Simulation summary

adsorbed N2H4 → adsorbed NH2NH + adsorbed H on Rh(111) bearing 2.5 Me-amd ligands per nm², 1.57 nm² cell, Me-amd: N,N'-dimethylacetamidinate by harmonic transition-state theory on r2SCAN+rVV10//rev-vdW-DF2 (remark: the same calculation in rev-vdW-DF2 missed its lab check on clean surfaces' barriers; the slab's lower magnetic state isn't used) → log10(k_f/s⁻¹) at 200 °C 6.2, log10(k_f/s⁻¹) at 300 °C 7.3, log10(k_f/s⁻¹) at 400 °C 8.1, log10 k_b (s⁻¹ per site, unit coverages) at 300 °C 2.4